r2SCAN predicts that the (111) surface of CuZn in Pm-3m (16.9 Å slab, relaxed in the 1×1 cell, cut between atomic planes 0.84 Å apart, with Zn outermost on one side and Cu on the other, on the side cut with Zn outermost, for the Cu atom 2.43 Å below the outermost atom) (remark: may depend on the slab's thickness) has an outward displacement from the ideal bulk position of -0.10 Å, a lateral atomic relaxation from the bulk-truncated position of 0.00 Å, a Bader charge of -0.15 e and a closest Cu-Zn contact of 2.433 Å.
PBEsol predicts that a kink in a ledge lying along [1-11] on the (110) surface plane of cubic tantalum (Ta) in #229 (unreconstructed, from the vicinal (15 10 -3) surface with kinks 10.4 Å apart and terraces 9.1 Å wide, for the Ta atom with 7 neighbours within 3.41 Å) has an outward displacement from the bulk position normal to the vicinal surface of -0.34 Å, a mean bond strain with respect to the bulk crystal of -5.1 % and a centroid of the occupied d-projected DOS with respect to EF of -1.54 eV.
r2SCAN gives the (111) surface of FeAl in Pm-3m (16.4 Å slab, relaxed in the 1×1 cell, cut between atomic planes 0.82 Å apart, with Fe outermost on one side and Al on the other, on the side cut with Fe outermost, for the Al atom 2.29 Å below the outermost atom) (remark: a lower, probably false magnetic state was set aside) an outward displacement from the ideal bulk position of -0.09 Å, a lateral atomic relaxation from the bulk-truncated position of 0.00 Å, a Bader charge of 1.96 e and a closest Al-Fe contact of 2.292 Å.
r2SCAN gives the (001) surface of TiGe2 in Fddd (C54 structure, axes b < a < c, 17.5 Å slab, relaxed in the 1×1 cell, cut between atomic planes 2.19 Å apart, with Ti and Ge outermost on both sides, for the outermost Ge atom) (remark: the slab may have begun to change phase, so it may depend on the thickness) an outward displacement from the ideal bulk position of 0.13 Å, a lateral atomic relaxation from the bulk-truncated position of 0.11 Å, a Bader charge of -0.57 e and a nearest-neighbor Ge-Ge distance of 2.71 Å.
r2SCAN gives the (100) surface plane of orthorhombic Rh2Si in #62 (Co2Si-type structure, axes b < a < c, 16.4 Å slab, relaxed in the 1×1 cell, cut between atomic planes 0.72 Å apart, with Rh outermost on both sides, on one of the slab's two faces, for the outermost Rh atom) an outward relaxation from the bulk position (lower of 2 distinct values) of -0.28 Å, an outward shift from the ideal bulk position, largest of its 2 distinct values of -0.04 Å, an in-plane displacement from the bulk position, smallest of 2 distinct values of 0.09 Å, a lateral relaxation from the bulk lattice site (higher of 2 distinct values) of 0.12 Å, a net Bader charge, the lower of its 2 different values of -0.63 e and a Bader partial charge QB (max. of 2 distinct values) of -0.43 e.
r2SCAN gives the (210) surface of CoSi2 in Fm-3m (fluorite-type structure, 15.4 Å slab, relaxed in the 1×1 cell, cut between atomic planes 0.59 Å apart, with Co outermost on one side and Si on the other, on the side cut with Si outermost, for the Si atom 2.26 Å below the outermost atom) (remark: r2SCAN probably overstates the clean faces' magnetism) an outward displacement from the ideal bulk position of 0.00 Å, a lateral atomic relaxation from the bulk-truncated position of 0.05 Å, a Bader charge of 0.67 e and a closest Si-Co contact of 2.29 Å.
PBEsol predicts that the [001] step on the (110) surface of tungsten disilicide (WSi2) (C11b structure, unreconstructed, one layer high, from the vicinal (320) surface with terraces 11.3 Å wide, for the W atom with 6 neighbours within 3.13 Å) has an outward displacement from the bulk position normal to the vicinal surface of -0.17 Å, a mean bond strain with respect to the bulk crystal of -3.5 % and a centroid of the occupied d-projected DOS with respect to EF of -2.22 eV.